compound, symmetry, functional, remark, result
InGa₂BAs₂P₂, "Cm, monoclinic", HSEsol+SOC, -, reciprocal of the direction-averaged inverse hole effective mass 0.195 mₑ; mixing energy relative to InGa₂BAs₄ and InGa₂BP₄ in the Cm structure -3.621 meV atom⁻¹
TeSeO₄, "C222₁, orthorhombic", r2SCAN meta-GGA, -, reciprocal of the direction-averaged inverse hole effective mass 2.251 mₑ; highest phonon frequency at q = 0 for the cell used in the calculation 815.2 1/cm
Ga₂B₂AsP₃, "Pm, monoclinic", r2SCAN meta-GGA, -, reciprocal of the direction-averaged inverse hole effective mass 0.329 mₑ
Cs2Rb2Au2HCl, P2/m, r2SCAN meta-GGA, doubtful, reciprocal of the direction-averaged inverse hole effective mass 0.880 mₑ